Computed values

[r²SCAN] NaCrF3 (space group Pnma, #62): net magnetic moment μ = 0.0 μB per atom